compound  space group  case  method  remark  electron effective mass m* [m₀]  lab value
alpha-oxygen  C2/m  (100) in-plane biaxial strain of -1.5%  DFT (LDA)  -  2.29  -
trigonal mercuric selenide  P3221  +2.4% [1-100] uniaxial strain, lateral dimensions fixed  DFT-PBEsol  doubtful: two programs disagree under PBEsol  1.00  unstrained HgSe (F-43m): electron mass = 0.03 m_e (density-of-states)
monoclinic FrAg2CuSe2  C2/m  -  mBJ  -  0.54  -
trigonal Mg5ZnSe3Te3  P3m1  (11-20) in-plane biaxial strain of +1.5%  DFT-PBEsol  -  0.16  -
triclinic NaAgI6  P-1  (001) in-plane biaxial strain of +0.75%  DFT-r2SCAN  -  1.31  -
BeHg3S4  P-43m  -  rSCAN  -  0.11  -
monoclinic potassium pentaselenide  C2/m  under an applied pressure of 1 GPa  DFT (LDA)  -  0.37  -
trigonal Hf2SnSSe5  P3m1  (0001) in-plane biaxial strain of +2%  r2SCAN+rVV10  -  0.47  -